DFT results

Within vdW-DF-cx, InPCl₆ (P312, no. 149) is found to have a mean electron mass of 0.76 electron masses.

Cd5Zn (P-6m2) was studied in HSE06 hybrid DFT (remark: without LO-TO splitting), where its top optical phonon equals 140 cm⁻¹.

Within r2SCAN meta-GGA, Mg2ZrCu4Ge (P4/mmm) is found to have a density of 6.338 g/cm³, a mean distance to the nearest neighbour of 2.697 Å, a lattice constant a of 4.203 Å, a lattice constant c of 6.920 Å and a mean distance from the Cu site to its 14 nearest neighbours of 2.899 Å.

Within r²SCAN+SOC, Fe2P-type Pd₂Ge (under biaxial strain of +2% in the (0001) plane) is found to have a density of states within about 0.2 eV of the Fermi level of 0.235 states/eV per atom, an energy relative to the unstrained cell of 4.792 meV/atom and a mean in-plane stress, positive in tension of 1.933 GPa.

Ni₅As (Cmmm, no. 65) was studied in HSE06 hybrid DFT (remark: doubtful), where its energy of formation equals -0.17 eV per atom.

Within r2SCAN meta-GGA, CoAu₅ (Cmmm, no. 65) (remark: not the ground state) is found to have a lowest optical phonon at the zone centre (negative if imaginary) of 45.51 cm⁻¹.

RbMgAgTe2 (I-4m2) (+1% uniaxial strain along [001], other dimensions held) was studied in r2SCAN meta-GGA, where its energy relative to the unstrained cell equals 0.354 meV/atom and its uniaxial stress, positive in tension equals 0.345 GPa.

SrAl₂O₄ (Fd3̄m, no. 227) was studied in mTASK, where its mean electron mass equals 0.39 electron masses.

RbCaIrH₆ (F4̄3m, no. 216) was studied in DFT (PBEsol), where its energy of formation equals -0.49 eV per atom.

Within r²SCAN+rVV10, Hf2ZrTa3Cr6 (Cmmm) is found to have a net moment of 0.68 μB per atom.

As measured, unstrained CdSe (sphalerite, F-43m) has a band gap of 1.7 eV (300 K, direct). zinc-blende CdSe (under biaxial strain of -1% in the (110) plane) was studied in HSE06 hybrid DFT, where its calculated band gap equals 1.47 eV.

Within evGW0@PBEsol, Li₂SrS₂ (P3̄m1, no. 164) is found to have a calculated band gap of 5.01 eV.